Crystal	System	Method	Remark	Result
a single Cu adatom at a B step (with a triangular microfacet) of Pt(111)	-	r2SCAN+rVV10	this method missed its lab check on barriers; the slab's magnetism may be an artefact	activation energy for adatom hopping on the upper terrace 0.182 eV; diffusion barrier for hopping along the lower step edge 0.309 eV; activation energy for hopping down over the step edge, starting at the upper edge 0.524 eV; ESB for a descending hop (descent transition state relative to terrace transition state) 0.332 eV; push-out barrier for step descent, from the upper edge 0.777 eV; Schwoebel barrier for exchange at the step edge (descent saddle less terrace saddle) 0.585 eV
gaseous SiO2	name: silicon dioxide	ωB97M-V without VV10//ωB97X-D3(BJ)	not checked against measurements	static electronic polarizability (α_xx + α_yy + α_zz)/3 4.33 Å³